Compound; Case; Functional; Remark; Result
reaction Rh(EtCp)(cod)* → Rh(cyclo[CCH2CH2CHCHCH2CH2CH])(EtCp)* + H* on Rh(100); cod: 1,5-cyclooctadiene; r²SCAN+rVV10//rev-vdW-DF2; "this method puts whole depositions too far uphill; an adsorbed state has a lower form, perhaps behind a barrier; an adsorbate's ring lies on the surface, and has nearly left its metal"; ΔEr (each adsorbed species calculated separately) -2.52 eV
Ir(cod)* → Ir(cyclo[CH2CH2CHCHCH2CHCHCH])* + H* on Ir(100); cod: 1,5-cyclooctadiene; r²SCAN+rVV10//rev-vdW-DF2; this method puts whole depositions too far uphill; ΔEr (each adsorbed species calculated separately) -0.19 eV
the reaction N2* → 2 N* on Si-terminated tetragonal WSi2(112) precovered with 14.5 Si per nm²; 1.24 nm² cell; r²SCAN+rVV10//rev-vdW-DF2; "not checked against measurements; the surface itself rearranges; the layer rearranges into a lower form than its reference; an adsorbed state may be short-lived; the search may have missed a lower arrangement of the layer"; ΔEr (each adsorbed species calculated separately) -3.56 eV
cleavage of hydrogen from surface-bound CH3CH, with CH2CH and H both staying adsorbed, on NiAl(100) terminated by aluminum; -; r²SCAN+rVV10//rev-vdW-DF2; not checked against measurements; ΔEr (each adsorbed species calculated separately) -0.21 eV
the reaction Ru(C2H5)Cl3* → RuCl3* + C2H5* on Al/Ru-terminated RuAl(110); -; r²SCAN+rVV10//rev-vdW-DF2; "this method puts whole depositions too far uphill; the slab's lower magnetic state isn't used"; ΔEr (each adsorbed species calculated separately) 0.28 eV
α-cristobalite SiO2(101) with 4.9 single silanols per nm²; "reaction Sn-O-H* + ZrCl4 → Sn-O-ZrCl3* + HCl (next cycle's ligand exchange; following O-H* + SnCl4 → O-SnCl3* + HCl and then O-SnCl3* + H2O → O-SnCl2(OH)* + HCl and then O-SnCl2(OH)* + H2O → O-SnCl(OH)2* + HCl and then O-SnCl(OH)2* + H2O → O-Sn(OH)3* + HCl; the grafted Sn is bonded to one O and one OH of the surface), 1.63 nm² cell"; rev-vdW-DF2//r²SCAN+rVV10; "not checked against measurements; the starting surface has a lower form"; "energy of reaction ΔEr (reactants and products both separated) -0.26 eV; net energy change from isolated reactants to isolated products at the most favorable site examined -0.49 eV; net energy change for adsorption plus surface reaction, starting from separated reactants and excluding product desorption -0.63 eV; desorption energy of the gas-phase product 0.37 eV"
H2O* dissociation to OH* + H* on CO/Ru(0001) with 9.8 CO species/nm²; 1.02 nm² cell; RPBE//rev-vdW-DF2; not checked against measurements; ΔEr (each adsorbed species calculated separately) 0.19 eV
clean (110) facet of GaP; "etch step *PH2 + *PH → *P + PH3(g) (PH3 forming from PH2 and a neighbouring PH; once the site has reacted with 3 HBr), 1.25 nm² cell"; HSE06-D3(BJ)//r²SCAN+rVV10; "not checked against measurements; other bonds change too; the initial surface may have a lower form"; reaction energy (to the separated products, at the best site found) 0.99 eV
otherwise hydrogen-covered (110) surface of silicon; "reaction Ga(CH3)2* + H* → GaCH3* + CH4(g) (elimination from an adsorbed fragment; the group's CH3 leaves with the other site's H, and its Ga atom bonds to that site) at two bonded surface atoms (Si-Ga(CH3)2 and Si-H), 1.25 nm² cell"; HSE06-D3(BJ)//r²SCAN+rVV10 with a ωB97M-V cluster correction; not checked against measurements; "ΔE_rxn (to separated products) 1.17 eV; reaction energy to the bound products, pre-desorption 1.02 eV; desorption energy of the gas-phase product 0.16 eV"
a-ZrO2; reaction Zr-O + CH3OH → Zr-OCH3 + H-O of one molecule with one Zr-O bond, lowest found in a search over such bonds; PBE0-D3(BJ) on r²SCAN+rVV10 geometries; "the same calculation in r2SCAN+rVV10 missed its lab check on reaction energies; a learned potential made the glass; the search is unsure in glasses with a metal; the attacked bond doesn't fully break"; energy of the product minus that of the free molecule plus the empty glass -0.22 eV
Ge(111), with one H on each top Ge atom; etch step (*Ge)SiH2F → *GeH + SiHF(g) (SiHF leaving), 1.25 nm² cell; HSE06-D3(BJ)//r²SCAN+rVV10 with a CCSD(T) cluster correction; r2SCAN+rVV10 missed its lab check on desorption; reaction energy for infinitely separated products 2.52 eV
the reaction SiH3CH3* → SiH2CH3* + H* on Si-terminated PtSi(011) (axes b < a < c) precovered with 7.6 F per nm²; 1.58 nm² cell; RPBE//rev-vdW-DF2; "not checked against measurements; the surface itself rearranges; the layer rearranges into a lower form than its reference; it may split as it lands; an adsorbed state may be short-lived; the layer has a lower arrangement that the search missed; may include a further rebuilding of the surface"; ΔEr (each adsorbed species calculated separately) 0.27 eV
the reaction SiHF* → SiF* + H* on Co/Si-terminated CoSi2(110); -; optB88-vdW//rev-vdW-DF2; not checked against measurements; ΔEr (each adsorbed species calculated separately) -0.28 eV
the reaction SiCl4* → SiCl3* + Cl* on Ni-terminated δ-Ni2Si(100) (axes b < a < c) precovered with 15.3 Si per nm²; 1.05 nm² cell; RPBE//rev-vdW-DF2; not checked against measurements; ΔEr (each adsorbed species calculated separately) -0.53 eV
hydroxylated β-Ga2O3 substrate, (010) face, OH site density 5.8 nm^-2 (terminal) and 5.8 nm^-2 (bridging); reaction O-H* + Ta(NMe2)5 → O-Ta(NMe2)4* + HNMe2 (first ligand exchange), 1.37 nm² cell; rev-vdW-DF2//r²SCAN+rVV10; "not checked against measurements; other bonds change too"; "E_rxn (separated products vs. separated reactants) -0.59 eV; E_rxn with the gaseous product still adsorbed, relative to the separated reactants -1.09 eV; desorption energy of the gaseous product 0.50 eV"
splitting of CHCHCC* into C2H2* and C2* on the Ni2Al3(10-11) surface with aluminum as the outermost layer; -; r²SCAN+rVV10//rev-vdW-DF2; not checked against measurements; ΔEr (each adsorbed species calculated separately) 0.31 eV
reaction AlH(CH3)2* → Al(CH3)2* + H* on Al-terminated θ-CuAl2(001) precovered with 2.2 hfac per nm²; 1.83 nm² cell, hfac: hexafluoroacetylacetonate; r²SCAN+rVV10//rev-vdW-DF2; "this method puts whole depositions too far uphill; the layer rearranges into a lower form than its reference; the layer has a lower arrangement that the search missed; the search may have missed a lower arrangement of the layer"; ΔEr (each adsorbed species calculated separately) 0.09 eV
hydrogenated amorphous silicon, with 10% H (modelled as H12Si108); reaction Si-H + NH3 → Si-NH2 + H2 of one molecule with one Si-H bond, at one 1.5 Å bond picked for a low transition state, with the attacked Si bonded to H at 1.50, Si at 2.35, Si at 2.36 and Si at 2.38 Å, and the leaving H to 1 Si; rev-vdW-DF2 on r²SCAN+rVV10 geometries; "the same calculation in r2SCAN+rVV10 missed its lab check on reaction energies; a learned potential made the glass; some cells of the glass have a lower form"; reaction energy E_rxn (w.r.t. the isolated molecule and bare glass, by-product outgassed, negative if downhill) -0.41 eV
(100) LiF surface; ligand transfer F* + SiCl2(CH3)2 → Cl* + SiFCl(CH3)2, which hands Cl to a top Li atom (originally bonded to 5 F), 1.18 nm² cell; ωB97M-V//r²SCAN+rVV10; "not checked against measurements; the product has a lower form"; "reaction energy at infinite separation of both reactants and products 1.46 eV; product desorption energy 1.09 eV"
bond cleavage in adsorbed SiCl3N(CH3)2 yielding SiCl2N(CH3)2* + Cl* on the Mo/Si termination of tetragonal MoSi2(110); -; optB88-vdW//rev-vdW-DF2; not checked against measurements; ΔEr (each adsorbed species calculated separately) -0.72 eV